Q: What does PBE0 give for MgCdZn$_2$SeS$_3$ (Cm) (remark: doubtful: it includes the strain energy of another functional's geometry)?
A: The energy of mixing from MgCdZn2Se4 and MgCdZn2S4 in the Cm structure is 7.939 meV/atom.